Computed values

When a neutral S vacancy (site 3 of 3) in a sheet of WMoS3Se (36-atom cell) is calculated with HSE (remark: doubtful), the ionization energy is 6.19 eV.